First-principles data

Within DFT (PBEsol), a sheet of TiW₂Se₃Te₃ (remark: doubtful: the cell and its end members may not have kept one structure) is found to have an energy of mixing from TiSeTe and WSeTe as such sheets of 65.10 meV/atom.